DFT results

## Al₃GaHf₈N₄ [R3̄m, no. 166]
SCAN+rVV10 results
remark: doubtful: it includes the strain energy of another functional's geometry
mixing energy relative to Hf₂GaN and Hf₂AlN in the R3̄m structure: -0.283 meV per atom